* RuFeNiAl [F-43m], uniaxial strain ε = -0.8% along [111]: PBE theoretical band gap 0.00 eV
* Mg2AsO5 [Pnnm], uniaxial strain ε = -3% along [010]: PBEsol theoretical band gap 0.00 eV
* Ag3Cu3Sn2 [Pmm2]: PET-OMAD-S (machine-learned potential) lowest optical phonon at the zone centre (negative if imaginary) 30.32 cm⁻¹
* La3FeAl2O9 [P-3m1]: CHGNet 0.3.0 (machine-learned potential) (remark: without LO-TO splitting) highest zone-center phonon frequency 736 cm-1
* Ge3SSeTe [P3m1]: PET-OMat-S (machine-learned potential) formation energy -0.16 eV/atom
* FeCo3 [Cmmm], uniaxial [001] strain of +2.25%, laterally clamped: PBE theoretical band gap 0.00 eV
* ScIn2P2Sb [P-6m2]: LDA volume 27.8 Å³/atom
* ordered KNaSi0.25Ge0.75As2 [C2], biaxially strained by -3.6% in the (001) plane: PBE mean electron effective mass 1.06 m_e
* ordered W0.5Mo0.5O3, nanosheet, biaxially strained in plane by +1.5%: LDA (remark: doubtful) electron affinity 7.35 eV
* In2GaSb3 [I-4m2], +2% biaxial strain in the (001) plane: PET-OMat-S (machine-learned potential) volume 34.9 Å³/atom
* Na3CdNi2F9 [P4/mmm]: r2SCAN net magnetic moment 0.00 μB/atom
* ordered YSc0.5In0.5N2 [R3m], biaxially strained by -4.5% in the (0001) plane: PBEsol theoretical band gap 0.31 eV
* KScZr2O6 [Pmm2], under 3 GPa pressure: vdW-DF2 mean electron effective mass 1.02 m_e
* CdPtCl6 [R-3m]: rev-vdW-DF2 volume 28.8 Å³/atom
* NiAuSi4 [P4/mmm]: PBEsol lowest optical phonon at the zone centre (negative if imaginary) 50.75 cm⁻¹
* CsCl-type RuTa: PBE density of states within about 0.2 eV of the Fermi level 1.539 states/eV per atom, mean Fermi velocity 3.348 10⁵ m/s